First-principles data

Compound, Space group, Case, Theory, Remark, Conduction-band effective mass [m0]
CaLaAgS2Se, Cmcm, -, r²SCAN, -, 1.00
Ge₂ZnO₂Cl₂, #12, -, r²SCAN, -, 0.64
In₂CrO₆, #121, -, PBEsol, -, 0.42
Al₅Sb₃Te₃, #25, -, PBEsol, -, 0.20
Sn3As4, P-43m, at 1 GPa, PBEsol, -, 0.25
PtSeO₄, #63, 5 GPa, r2SCAN+rVV10, -, 0.53
CH₄N₂O, #113, 3 GPa, r2SCAN+D3(BJ), -, 0.75
BeCd₄S₅, #82, (001)-plane biaxial strain: +2.25%, PBEsol, -, 0.16
CBr₄, #121, -, LDA, -, 0.92
C₂H₆N₁₀O₂, #2, -, HSE06+D3, doubtful: two programs disagree under rVV10, 2.75
C₁₈H₁₅ClF₃NO, #1, -, TASK, doubtful, 2.84
NOBrF₄, #108, 1 GPa, rev-vdW-DF2, -, 2.23
B₂PAs, #160, (101̄0)-plane biaxial strain: -2.4%, GLLB-SC, -, 0.31
CH₄N₂Te, #18, -, rVV10, -, 1.21
Ga₃Al₄P₆As, #160, -, PBEsol, -, 0.34
C14N2H6SeO, P1, -, rVV10, doubtful, 0.52
BaHfSb₂O₈, #12, -, HSE06, -, 0.48
C₄₈H₂₀I₄, #2, -, OFR2, doubtful, 3.11
Ti₃Si₄C₇, #160, -, HLE16, -, 0.98
Mg₃CdZn₂S₆, #8, -, r²SCAN, -, 0.24
monoclinic AlNbO₄, -, -1.6% uniaxial deformation along [010], PBEsol, doubtful, 1.32
LN-type ZnSnO₃, -, -, WC, -, 0.19
B-Ta₂O₅, #15, (100)-plane biaxial strain: +1%, BEEF-vdW, doubtful, 1.42
SO₂, #41, 1 GPa, LDA, -, 1.51
Ca₂NbN₃, #15, -, PBEsol, doubtful, 1.07
defect chalcopyrite CdAl₂Te₄, -, -, PBEsol+D3, -, 0.17
alpha-tetrathiafulvalene (C6H4S4), P21/c, +1% biaxial strain in the (001) plane, HSE06+D3(BJ), doubtful, 1.37
InAlB₂P₄, #121, -, v2-sregTM, doubtful, 0.47
Hg₂Zn₅S₇, #119, -, PBEsol, -, 0.13
RbCl₂, #139, (110)-plane biaxial strain: +3%, BEEF-vdW, -, 1.72
Mg₆TiO₈, #225, -1% uniaxial deformation along [001], PBEsol, doubtful, 2.78
BaBi₂Al₂O₇, #155, -, r²SCAN, -, 0.86